First-principles data

According to r²SCAN+U, BaNpMoO6 (C2, no. 5) has an EFG Vzz (Ba) of -8.43 ×10²¹ V/m², a ηQ(Ba) of 0.09, a Ba quadrupolar coupling magnitude of 48.1 MHz, a highest zero-field quadrupole resonance frequency of the Ba nuclei of 24.1 MHz, an EFG Vzz (Mo) of -9.14 ×10²¹ V/m² and a ηQ(Mo) of 0.03.

At the r²SCAN+rVV10 level, RbK4AuP2 (P63/mmc, no. 194) shows an EFG Vzz (Rb) of 4.70 ×10²¹ V/m², a ηQ(Rb) of 0.00, a Rb quadrupolar coupling magnitude of 15.2 MHz, a highest zero-field quadrupole resonance frequency of the Rb nuclei of 7.59 MHz, an EFG Vzz (P) of 2.66 ×10²¹ V/m² and a ηQ(P) of 0.00.

At the DFT-r2SCAN level, Sc3AlN (Pm-3m, no. 221) shows an EFG Vzz (Sc) of -7.44 ×10²¹ V/m², a ηQ(Sc) of 0.00, a Sc quadrupolar coupling magnitude of 39.6 MHz, a highest zero-field quadrupole resonance frequency of the Sc nuclei of 8.48 MHz, an EFG Vzz (Al) of 0.00 ×10²¹ V/m² and an EFG Vzz (N) of 0.00 ×10²¹ V/m².

According to r²SCAN+U, Rb3Sr2NpO6 (C2/m, no. 12) has an EFG Vzz (Sr) of 8.85 ×10²¹ V/m², a ηQ(Sr) of 0.07, a Sr quadrupolar coupling magnitude of 65.2 MHz and a highest zero-field quadrupole resonance frequency of the Sr nuclei of 10.9 MHz.

At the DFT-r2SCAN level, LaNdZr2O7 (Imma, no. 74) shows an EFG Vzz (La) of -15.3 ×10²¹ V/m², a ηQ(La) of 0.04, a La quadrupolar coupling magnitude of 76.2 MHz and a highest zero-field quadrupole resonance frequency of the La nuclei of 16.3 MHz.

According to DFT-r2SCAN, NbVRu (P4/nmm, no. 129) has an EFG Vzz (Nb) of -2.94 ×10²¹ V/m², a ηQ(Nb) of 0.00, a Nb quadrupolar coupling magnitude of 22.7 MHz, a highest zero-field quadrupole resonance frequency of the Nb nuclei of 3.79 MHz, an EFG Vzz (V) of 0.89 ×10²¹ V/m² and a ηQ(V) of 0.00.

At the DFT-r2SCAN level, La2RhPd3Si4 (P-4m2) shows an EFG Vzz (La) of 3.23 ×10²¹ V/m², a ηQ(La) of 0.52, a La quadrupolar coupling magnitude of 16.1 MHz, a highest zero-field quadrupole resonance frequency of the La nuclei of 3.35 MHz, an EFG Vzz (Rh) of -3.71 ×10²¹ V/m² and a ηQ(Rh) of 0.00.

According to DFT-r2SCAN, Y2Pd6B (R-3m, no. 166) has an EFG Vzz (B) of -0.46 ×10²¹ V/m², a ηQ(B) of 0.00, a B quadrupolar coupling magnitude of 0.450 MHz and a highest zero-field quadrupole resonance frequency of the B nuclei of 0.225 MHz.

At the r²SCAN+rVV10 level, La6PtTe2 (P-62m, no. 189) shows an EFG Vzz (Te) of -6.37 ×10²¹ V/m² and a ηQ(Te) of 0.02.

According to DFT-r2SCAN, Na3In3TeS8 (R-3m, no. 166) has an EFG Vzz (Na) of -0.23 ×10²¹ V/m², a ηQ(Na) of 0.70, a Na quadrupolar coupling magnitude of 0.591 MHz, a highest zero-field quadrupole resonance frequency of the Na nuclei of 0.319 MHz, an EFG Vzz (In) of 1.08 ×10²¹ V/m² and a ηQ(In) of 0.89.

At the DFT-r2SCAN level, pyrochlore Sm2Ti2O7 shows an EFG Vzz (Ti) of 3.37 ×10²¹ V/m², a ηQ(Ti) of 0.00, a Ti quadrupolar coupling magnitude of 20.1 MHz and a highest zero-field quadrupole resonance frequency of the Ti nuclei of 4.31 MHz.

According to DFT-r2SCAN, ZrRuSn (P-62m, no. 189) has an EFG Vzz (Zr) of 4.02 ×10²¹ V/m², a ηQ(Zr) of 0.51, a Zr quadrupolar coupling magnitude of 17.1 MHz, a highest zero-field quadrupole resonance frequency of the Zr nuclei of 4.90 MHz, an EFG Vzz (Sn) of 16.3 ×10²¹ V/m² and a ηQ(Sn) of 0.13.

According to DFT-r2SCAN, SrCa5Cd4 (P4/mmm, no. 123) has an EFG Vzz (Sr) of -2.49 ×10²¹ V/m², a ηQ(Sr) of 0.00, a Sr quadrupolar coupling magnitude of 18.4 MHz and a highest zero-field quadrupole resonance frequency of the Sr nuclei of 3.06 MHz.

At the r²SCAN+rVV10 level, Y2SbP (R-3m, no. 166) shows an EFG Vzz (P) of -0.58 ×10²¹ V/m² and a ηQ(P) of 0.00.

According to DFT-r2SCAN, Li2AgNpS4 (P2/m) has an EFG Vzz (Ag) of -1.29 ×10²¹ V/m² and a ηQ(Ag) of 0.01.

At the DFT-r2SCAN level, La2C2F (C2/c, no. 15) shows an EFG Vzz (La) of 10.8 ×10²¹ V/m², a ηQ(La) of 0.72, a La quadrupolar coupling magnitude of 54.0 MHz, a highest zero-field quadrupole resonance frequency of the La nuclei of 10.9 MHz, an EFG Vzz (C) of -3.54 ×10²¹ V/m² and a ηQ(C) of 0.49.